| Crystal | Space group | Method | Computed energy band gap [eV] |
|---|---|---|---|
| Ti3Al5 | Cmmm | DFT (r2SCAN) | 0.00 |